First-principles data

Crystal	Space group	System	Theory	Result
InB3P2As2	Amm2	-	HSE	ΔHf 0.13 eV/atom
indium gallium aluminum antimonide InGa4AlSb6	Pm	neutral vacancy on the Ga sublattice (VGa) (site 3 of 4), 24-site supercell, all Δμ = 0 relative to the elemental phases	SevenNet-0 (machine-learned potential)	formation energy E_f 1.22 eV